Simulation summary

Task: estimate the Eliashberg theory (on r²SCAN's linear response, with PBEsol's spin-orbit correction) result for cubic Mo2TcW (space group Fm-3m, no. 225) (spin-orbit: if heavy).
Answer: superconducting temperature by isotropic Eliashberg theory 18.9 K, superconducting temperature by anisotropic Eliashberg theory in r2SCAN, with any correction for spin-orbit coupling 20.0 K, electron-phonon coupling λ 1.28, logarithmic mean energy of the phonons that couple in r2SCAN, with any correction for spin-orbit coupling 18.1 meV, Sommerfeld coefficient γ in r2SCAN, with any correction for spin-orbit coupling 21.80 mJ/(mol K²) and London penetration depth without defects in r2SCAN, with any correction for spin-orbit coupling 37 nm

Task: estimate the Eliashberg theory (on r²SCAN's linear response, with PBEsol's spin-orbit correction) result for tetragonal GeNbTe (space group P4/nmm, no. 129) (spin-orbit: if heavy).
Answer: superconducting temperature by isotropic Eliashberg theory 0.0 K, superconducting temperature by anisotropic Eliashberg theory in r2SCAN, with any correction for spin-orbit coupling 0.0 K, electron-phonon coupling λ 0.23, logarithmic mean energy of the phonons that couple in r2SCAN, with any correction for spin-orbit coupling 15.7 meV, Sommerfeld coefficient γ in r2SCAN, with any correction for spin-orbit coupling 4.07 mJ/(mol K²) and product of λ and the phonons' mean square energy in r2SCAN, with any correction for spin-orbit coupling 82 meV²

Task: estimate the isotropic Eliashberg theory in r²SCAN result for orthorhombic BNZr3 (space group Cmcm, no. 63).
Answer: superconducting temperature by isotropic Eliashberg theory 1.7 K

Task: estimate the Eliashberg theory (on r²SCAN's linear response, with PBEsol's spin-orbit correction) result for rhombohedral Ge2Te3 (space group R-3m, no. 166) (spin-orbit: if heavy) (remark: relaxed again to a c axis 12% longer than its try's).
Answer: superconducting temperature by isotropic Eliashberg theory 5.2 K, superconducting temperature by anisotropic Eliashberg theory in r2SCAN, with any correction for spin-orbit coupling 5.4 K, electron-phonon coupling λ 1.03 and Sommerfeld coefficient γ in r2SCAN, with any correction for spin-orbit coupling 14.58 mJ/(mol K²)

Task: estimate the isotropic Eliashberg theory in r²SCAN result for tetragonal dimolybdenum boride (Mo2B) (space group I4/m, no. 87) (spin-orbit: if heavy).
Answer: superconducting temperature by isotropic Eliashberg theory 8.4 K
Measurements on Mo2B (I4/mcm) find a superconducting temperature of 4.74 K.

Q: What does isotropic Eliashberg theory in r²SCAN give for hexagonal Ir3Nb2Zr3 (space group P63/mcm, no. 193)?
A: The superconducting temperature by isotropic Eliashberg theory is 1.5 K.

Task: estimate the isotropic Eliashberg theory in r²SCAN result for tetragonal tetrapalladium sulfide (Pd4S) (space group P-421c, no. 114).
Answer: superconducting temperature by isotropic Eliashberg theory 0.1 K

Q: What does isotropic Eliashberg theory in r²SCAN give for Ti3Rh3SiP2 (space group P-62m) (spin-orbit: if heavy)?
A: The superconducting temperature by isotropic Eliashberg theory is 5.9 K.

Q: What does Eliashberg theory (on r²SCAN's linear response, with PBEsol's spin-orbit correction) give for tetragonal TaW2 (space group I4/mmm, no. 139) (spin-orbit: if heavy)?
A: The superconducting temperature by isotropic Eliashberg theory is 0.0 K, the superconducting temperature by anisotropic Eliashberg theory in r2SCAN, with any correction for spin-orbit coupling is 0.0 K, the electron-phonon coupling λ is 0.23, the logarithmic mean energy of the phonons that couple in r2SCAN, with any correction for spin-orbit coupling is 17.9 meV, the Sommerfeld coefficient γ in r2SCAN, with any correction for spin-orbit coupling is 4.47 mJ/(mol K²) and the product of λ and the phonons' mean square energy in r2SCAN, with any correction for spin-orbit coupling is 91 meV².

Task: estimate the isotropic Eliashberg theory in PBEsol result for tetragonal N5Ta4 (space group I4/m, no. 87).
Answer: superconducting temperature by isotropic Eliashberg theory 5.0 K

Q: What does isotropic Eliashberg theory in r²SCAN give for rhombohedral MoN8Ti7 (space group R3m, no. 160)?
A: The superconducting temperature by isotropic Eliashberg theory is 12.1 K.

Q: What does isotropic Eliashberg theory in PBEsol give for orthorhombic BeNbTe (space group Cmcm, no. 63)?
A: The superconducting temperature by isotropic Eliashberg theory is 9.4 K.

Q: What does isotropic Eliashberg theory in r²SCAN give for tetragonal InNb4Zr2 (space group I4/mmm, no. 139)?
A: The superconducting temperature by isotropic Eliashberg theory is 12.3 K.

Task: estimate the isotropic Eliashberg theory in r²SCAN result for orthorhombic Cu2Ge (space group Pnma, no. 62).
Answer: superconducting temperature by isotropic Eliashberg theory 1.4 K